| Formula | Symmetry | Functional | Result |
|---|---|---|---|
| CeTe3 | Cmcm | r²SCAN | ΔEf -1.17 eV per atom |
| Cr5Ge3 | No. 140 | RPBE | V/N 13.7 Å³ per atom |